Calculated properties

r²SCAN predicts that SrGeN2 in #61 (no spin) has a density ρ of 5.35 g/cm^3 and an atomization energy per atom of 4.49 eV atom⁻¹.
r2SCAN+rVV10 predicts that PaO(BO3) in #2 has a density ρ of 5.69 g/cm^3, a formation energy ΔE_cp relative to the most competing phases of 86 meV per atom and an atomization energy per atom of 7.35 eV atom⁻¹.
r2SCAN+rVV10 gives LaBiIn2S6 in #31 a density ρ of 5.36 g/cm^3, a formation energy ΔE_cp relative to the most competing phases of 36 meV per atom and an atomization energy per atom of 4.16 eV atom⁻¹.
r2SCAN+rVV10 predicts that Mg2TeSe in #122 has a density ρ of 3.59 g/cm^3, a formation energy ΔE_cp relative to the most competing phases of 22 meV per atom and an atomization energy per atom of 3.44 eV atom⁻¹.
revTPSS predicts that KHf4Nb2N9 in C2/m has a density ρ of 7.05 g/cm^3.
r²SCAN gives Y2Ir3Al9 in #63 a density ρ of 7.14 g/cm^3, a formation energy ΔE_cp relative to the most competing phases of -140 meV per atom, an atomization energy per atom of 5.37 eV atom⁻¹ and a density of states at the Fermi energy of 0.31 per eV per atom.
Experimentally, Ag2GeS3 (Cmc21) has a density of 4.828 g/cm³ (orthorhombic, calculated from lattice parameters, X-ray). r2SCAN+rVV10 predicts that Ag2GeS3 in #36 has a density ρ of 4.85 g/cm^3, a formation energy ΔE_cp relative to the most competing phases of 13 meV per atom and an atomization energy per atom of 3.55 eV atom⁻¹.
r²SCAN gives La2WO6 in C2/c a density ρ of 6.87 g/cm^3, a formation energy ΔE_cp relative to the most competing phases of 75 meV per atom and an atomization energy per atom of 6.85 eV atom⁻¹.
r2SCAN+rVV10 predicts that Al3AsS3 in #36 has a density ρ of 2.70 g/cm^3, a formation energy ΔE_cp relative to the most competing phases of 35 meV per atom and an atomization energy per atom of 4.40 eV atom⁻¹.
r²SCAN predicts that SnGe2 in #141 has a density ρ of 5.45 g/cm^3, a formation energy ΔE_cp relative to the most competing phases of 54 meV per atom, an atomization energy per atom of 3.62 eV atom⁻¹ and a density of states at the Fermi energy of 0.03 per eV per atom.
r²SCAN predicts that Ti10BSb6 in #162 has a density ρ of 6.73 g/cm^3, a formation energy ΔE_cp relative to the most competing phases of -12 meV per atom, an atomization energy per atom of 4.65 eV atom⁻¹ and a density of states at the Fermi energy of 0.67 per eV per atom.
Experimentally, K2SeO3 (phase not stated) has a density of 2.851 g/cm³. r²SCAN gives K2SeO3 in #164 a density ρ of 2.97 g/cm^3, a formation energy ΔE_cp relative to the most competing phases of 7 meV per atom and an atomization energy per atom of 3.72 eV atom⁻¹.
r²SCAN predicts that MgAuScO3 in #166 has a density ρ of 6.64 g/cm^3, a formation energy ΔE_cp relative to the most competing phases of 37 meV per atom and an atomization energy per atom of 5.52 eV atom⁻¹.
r²SCAN predicts that YHfN2 in P4/mmm has a density ρ of 9.49 g/cm^3, a formation energy ΔE_cp relative to the most competing phases of 108 meV per atom, an atomization energy per atom of 6.89 eV atom⁻¹ and a density of states at the Fermi energy of 0.20 per eV per atom.
r2SCAN+U predicts that MgVO2 in R-3m has a density ρ of 4.61 g/cm^3 and a formation energy ΔE_cp relative to the most competing phases of -1 meV per atom.
r²SCAN predicts that BaNbCN in #129 has a density ρ of 5.84 g/cm^3, a formation energy ΔE_cp relative to the most competing phases of 284 meV per atom, an atomization energy per atom of 5.80 eV atom⁻¹ and a density of states at the Fermi energy of 0.13 per eV per atom.
r²SCAN predicts that MnFeGe in P-62m has a density ρ of 7.74 g/cm^3, a formation energy ΔE_cp relative to the most competing phases of 31 meV per atom, an atomization energy per atom of 4.05 eV atom⁻¹ and a density of states at the Fermi energy of 0.61 per eV per atom.
r²SCAN predicts that Gd3NbO7 in Cmcm has a density ρ of 7.49 g/cm^3, a formation energy ΔE_cp relative to the most competing phases of -4 meV per atom and an atomization energy per atom of 7.05 eV atom⁻¹.
r²SCAN gives titanium triselenide in #11 a density ρ of 5.22 g/cm^3, a formation energy ΔE_cp relative to the most competing phases of 23 meV per atom and an atomization energy per atom of 4.02 eV atom⁻¹.
r²SCAN gives Ta3CdP2S2 in #189 a density ρ of 8.90 g/cm^3, a formation energy ΔE_cp relative to the most competing phases of 16 meV per atom, an atomization energy per atom of 5.68 eV atom⁻¹ and a density of states at the Fermi energy of 0.22 per eV per atom.
r2SCAN+rVV10 gives YAlTe3 in #36 a density ρ of 4.83 g/cm^3, a formation energy ΔE_cp relative to the most competing phases of 23 meV per atom and an atomization energy per atom of 4.20 eV atom⁻¹.
r²SCAN gives ZnBePN3 in #33 a density ρ of 4.49 g/cm^3 and an atomization energy per atom of 4.66 eV atom⁻¹.
r2SCAN+U gives titanium orthosilicate in #141 a density ρ of 3.99 g/cm^3 and a formation energy ΔE_cp relative to the most competing phases of 118 meV per atom.
r2SCAN+U gives MgNiO2 in C2/m a density ρ of 5.19 g/cm^3 and a formation energy ΔE_cp relative to the most competing phases of 2 meV per atom.